Computed values

With SCAN, we obtain for tetragonal Ba2ZrSnO6 in P4/mmm (remark: without LO-TO splitting) a top optical phonon of 708 cm⁻¹.
Calculations on tetragonal BaCuAg2In in I4mm (under uniaxial strain of +1.5% in the [001] direction) with DFT-PBEsol yield a density of states within about 0.2 eV of the Fermi level of 0.494 states/eV per atom, an energy relative to the unstrained cell of 0.531 meV/atom and a uniaxial stress, positive in tension of 0.442 GPa.
With DFT-r2SCAN, we obtain for cubic Mg2Sc6N in Fm-3m a Poisson's ratio (Hill average) of 0.209, a longitudinal speed of sound in a polycrystal of 6.641 km/s, a transverse speed of sound in a polycrystal of 4.028 km/s and an elastic Debye temperature of 478.9 K.
With MS0, we obtain for trigonal ZnSbAs in P3m1 a volume of 21.0 Å³ per atom.